Simulation summary

DFT-HSE06 gives the N–vacancy pair moving on the O sublattice in bixbyite indium(III) oxide (Ia-3, No. 206) (path: the lowest for long-range travel, charge +1) (remark: a rival form or path lies close; not checked against measurements) a migration volume ΔVm = ∂Em/∂P of 4.5 Å³, a strain derivative of the migration barrier for biaxial strain in the (001) plane (tensile positive), minimum over orientations of -105 meV/%, a dE_m/dε for in-plane biaxial strain, (001) plane (ε > 0 in tension, max. over orientations) of -12 meV/%, a lowest (signed) strain coefficient of the migration energy among orientations, under uniaxial tension along [110] of -59 meV/% and a (∂Em/∂ε)_max over orientations, uniaxial stress along [110], tension positive of 9 meV/%.
DFT-r2SCAN gives the Pd–vacancy pair moving on the Ir sublattice in fcc iridium (path: the lowest for long-range travel) (remark: the same calculation in PBEsol missed its lab check) a migration volume ΔVm = ∂Em/∂P of 3.6 Å³, a strain derivative of the migration barrier for biaxial strain in the (111) plane (tensile positive), minimum over orientations of -164 meV/%, a dE_m/dε for in-plane biaxial strain, (111) plane (ε > 0 in tension, max. over orientations) of -88 meV/%, a lowest (signed) strain coefficient of the migration energy among orientations, under uniaxial tension along [100] of -191 meV/% and a (∂Em/∂ε)_max over orientations, uniaxial stress along [100], tension positive of 48 meV/%.
DFT-PBEsol gives Ge migration by the interstitial mechanism in diamond cubic Si (Fd-3m) (path: the lowest for long-range travel, charge 0) (remark: a rival form or path lies close; the same calculation in r2SCAN missed its lab check) a migration volume ΔVm = ∂Em/∂P of 1.4 Å³, a strain derivative of the migration barrier for biaxial strain in the (001) plane (tensile positive), minimum over orientations of -47 meV/%, a dE_m/dε for in-plane biaxial strain, (001) plane (ε > 0 in tension, max. over orientations) of 38 meV/%, a lowest (signed) strain coefficient of the migration energy among orientations, under uniaxial tension along [110] of -62 meV/% and a (∂Em/∂ε)_max over orientations, uniaxial stress along [110], tension positive of 40 meV/%.
DFT-HSE06 gives Ni_{i} diffusion in beta-gallium(III) oxide (C2/m, No. 12) (path: the lowest for long-range travel along one line, charge +1) (remark: a rival form or path lies close; not checked against measurements) a migration volume ΔVm = ∂Em/∂P of -0.5 Å³.
DFT-r2SCAN predicts that the Nb–vacancy pair moving on the Zr sublattice in baddeleyite (zirconium dioxide) (path: the lowest for long-range travel along one line, charge -3) (remark: a rival form or path lies close; not checked against measurements) has a migration volume ΔVm = ∂Em/∂P of 5.8 Å³, a ∂Em/∂ε_biax in the (001) plane, tensile strain positive of 25 meV/% and a slope of the hopping barrier versus tensile strain for uniaxial loading along [100] of -65 meV/%.
DFT-r2SCAN predicts that Sn_{i} diffusion in zincblende Si0.5Ge0.5 (F-43m, No. 216) (an ordered alloy, path: the lowest for long-range travel, charge 0) (remark: a rival form or path lies close; not checked against measurements) has a migration volume ΔVm = ∂Em/∂P of -0.1 Å³, a strain derivative of the migration barrier for biaxial strain in the (001) plane (tensile positive), minimum over orientations of -42 meV/%, a dE_m/dε for in-plane biaxial strain, (001) plane (ε > 0 in tension, max. over orientations) of 32 meV/%, a lowest (signed) strain coefficient of the migration energy among orientations, under uniaxial tension along [110] of -110 meV/% and a (∂Em/∂ε)_max over orientations, uniaxial stress along [110], tension positive of 85 meV/%.
DFT-HSE06 predicts that the C–vacancy pair moving on the O sublattice in wurtzite zinc(II) oxide (path: the lowest for long-range travel, charge 0) (remark: a rival form or path lies close; not checked against measurements) has a migration volume ΔVm = ∂Em/∂P of 4.6 Å³, a ∂Em/∂ε_biax in the (001) plane, tensile strain positive of 72 meV/%, a lowest (signed) strain coefficient of the migration energy among orientations, under uniaxial tension along [100] of -49 meV/% and a (∂Em/∂ε)_max over orientations, uniaxial stress along [100], tension positive of 94 meV/%.
DFT-PBEsol predicts that F_{i} diffusion in rocksalt titanium monocarbide (path: the lowest for long-range travel) (remark: a rival form or path lies close; not checked against measurements) has a migration volume ΔVm = ∂Em/∂P of 2.8 Å³, a strain derivative of the migration barrier for biaxial strain in the (001) plane (tensile positive), minimum over orientations of -243 meV/%, a dE_m/dε for in-plane biaxial strain, (001) plane (ε > 0 in tension, max. over orientations) of 11 meV/%, a lowest (signed) strain coefficient of the migration energy among orientations, under uniaxial tension along [100] of -99 meV/% and a (∂Em/∂ε)_max over orientations, uniaxial stress along [100], tension positive of 109 meV/%.